DFT results

Calculations on Mg2ZnTi in P4/mmm with TM yield a near-Fermi-level density of states (DOS, window half-width ≈ 0.2 eV) of 0.817 states/eV per atom and a mean Fermi velocity ⟨vF⟩ of 3.300 10⁵ m/s.
Calculations on GaPt2Fe in I4/mmm (uniaxial [001] strain of -2%) with PBEsol yield a near-Fermi-level density of states (DOS, window half-width ≈ 0.2 eV) of 0.868 states/eV per atom, a mean Fermi velocity ⟨vF⟩ of 2.806 10⁵ m/s, a degree of spin polarisation around EF of -73.70 %, a highest spin moment of any atom of 2.879 μB, an E_MCA (positive: easy axis, negative: easy plane) of -0.638 meV/atom and a magnetocrystalline anisotropy constant K (K > 0 for an easy axis) of -7.374 MJ/m³.
With PBEsol, we obtain for Bi4Hf5 in I4/m (-1.6% biaxial strain parallel to (001)) a near-Fermi-level density of states (DOS, window half-width ≈ 0.2 eV) of 1.085 states/eV per atom, a strain energy Es of 3.953 meV/atom and a mean in-plane normal stress in the tension-positive convention of -1.097 GPa.
Calculations on MnPt6In in P4/mmm with r²SCAN-L yield a near-Fermi-level density of states (DOS, window half-width ≈ 0.2 eV) of 0.805 states/eV per atom, a degree of spin polarisation around EF of 11.52 % and a highest spin moment of any atom of 3.931 μB.
With r²SCAN+D4, we obtain for SbTeSe3 in P21/m (under 3 GPa) (remark: doubtful: the cell's symmetry or starting geometry may have kept it from a lower structure) a near-Fermi-level density of states (DOS, window half-width ≈ 0.2 eV) of 0.335 states/eV per atom.
Calculations on CsCl-type CoSi in Pm-3m (uniaxial [001] strain of -1.6%) with GW (G0W0@PBEsol) yield a near-Fermi-level density of states (DOS, window half-width ≈ 0.2 eV) of 0.828 states/eV per atom and a degree of spin polarisation around EF of -57.47 %.
Calculations on Pd2Hf5 in I4/mmm with PBEsol yield a near-Fermi-level density of states (DOS, window half-width ≈ 0.2 eV) of 1.130 states/eV per atom.
Calculations on Ti3VWN5 in R3m with TM yield a near-Fermi-level density of states (DOS, window half-width ≈ 0.2 eV) of 0.484 states/eV per atom.